DFT results

SrLa5F17 (space group Cm)
functional: DFT-r2SCAN
average volume per atom: 14.3 Å³ per atom

monoclinic HfCu2SeS2 (space group C2/m, no. 12)
functional: DFT-r2SCAN
average volume per atom: 19.9 Å³ per atom

monoclinic MnLi2SbSe4 (space group P2/m, no. 10)
functional: DFT-r2SCAN
average volume per atom: 21.1 Å³ per atom

monoclinic Bi3La6SbAs2 (space group C2/m, no. 12)
functional: r²SCAN+rVV10
average volume per atom: 33.7 Å³ per atom

tetragonal Ga2CuPt4Cr (space group P4/mmm, no. 123)
functional: DFT-r2SCAN
average volume per atom: 14.3 Å³ per atom

triclinic Mo2Sr5P7 (space group P-1, no. 2)
functional: r²SCAN+rVV10
average volume per atom: 26.6 Å³ per atom

tetragonal PtScLa (space group P4/nmm, no. 129)
functional: DFT-r2SCAN
average volume per atom: 24.9 Å³ per atom

KMgNpCl6 (space group P-31c)
functional: r²SCAN+U
average volume per atom: 30.6 Å³ per atom

trigonal AlInPbCl6 (space group P312, no. 149)
functional: r²SCAN+rVV10
average volume per atom: 29.4 Å³ per atom

monoclinic Zn11NiBa (space group C2/m, no. 12)
functional: DFT-r2SCAN
average volume per atom: 16.1 Å³ per atom

tetragonal Al3Ga4AuSr2 (space group P-4m2, no. 115)
functional: DFT-r2SCAN
average volume per atom: 21.1 Å³ per atom

monoclinic In5Pd2Mg5 (space group C2/m, no. 12)
functional: DFT-r2SCAN
average volume per atom: 21.7 Å³ per atom